Simulation summary

| compound | symmetry | case | functional | remark | result |
|---|---|---|---|---|---|
| SnSc5Te5 (010) surface | C2/m, #12 | 8.7 Å film | WC | doubtful: it includes the strain energy of another functional's geometry | surface energy 0.53 J/m2 |
| RuZr4 | I4/m, #87 | - | r²SCAN+rVV10 | - | density of states within about 0.4 eV of the Fermi level 1.016 states/eV per atom |
| scheelite-type hafnium germanate | - | Ti_Hf center, 1 in 4 | r2SCAN meta-GGA | doubtful | substitution energy 2.46 eV |
| ordered Mg0.5Hg0.5Te (100) surface | Pmn21, #31 | 9.2 Å film | r2SCAN meta-GGA | - | ionization potential 5.62 eV |
| Sn2SrTe3 | C2/m, #12 | P_Te center (site 1 of 2), 1 in 15 | optB86b-vdW | doubtful: it includes the strain energy of another functional's geometry | substitution energy 1.33 eV |
| Al2CuSe4 | P-42m, #111 | neutral V_Al center, 28-atom cell, from the pure elements | DFT (PBEsol) | - | formation energy 3.08 eV |
| Sr4ZnIn3 | P4/mmm | (110) surface, 13.9 Å film | DFT-LDA | doubtful: it includes the strain energy of another functional's geometry | surface energy 0.74 J/m2 |
| Ca2Pd2In3 | - | (110) film, about 8 Å thick (on the ordered crystal's own axes), with Sr for the outermost Ca | r2SCAN meta-GGA | - | calculated band gap 0.00 eV |
| Pd25Ge9 | P-3, #147 | Si_Ge center (8-fold site), 1 in 9 | TASK | - | density of states within about 0.4 eV of the Fermi level 0.384 states/eV per atom |
| Sc4InC2S | P-6m2 | - | DFT (PBEsol) | - | density of states within about 0.4 eV of the Fermi level 0.365 states/eV per atom |
| MoNb8 | I4/mmm, #139 | - | PET-MAD-S 1.6 (machine-learned potential) | - | formation energy -0.03 eV/atom |
| Ga6Y2La | P-31m, #162 | Ge_Ga center, 1 in 18 | DFT (PBEsol) | - | substitution energy -0.24 eV |
| Ga4BP4Sb | - | (11-20)-oriented film, about 8 Å thick (on the ordered crystal's own axes), with N for the outermost P | WC | - | electron affinity 4.14 eV |
| InPd2Y2 | P4/mbm, #127 | Cd_Pd center, 1 in 12 | HSE06 hybrid DFT | - | substitution energy 1.64 eV |
| MnCa2SbO6 | P21/m, #11 | Pt_Mn center, 1 in 4 | DFT (PBEsol) | not the ground state | net spin moment of the cell 12.93 μB; largest spin moment on one atom 3.566 μB |
| Ir3Y5 | Cc, #9 | neutral Ir_Y center (6-fold site), 32-atom cell | r2SCAN meta-GGA | - | density of states within about 0.4 eV of the Fermi level 0.610 states/eV per atom |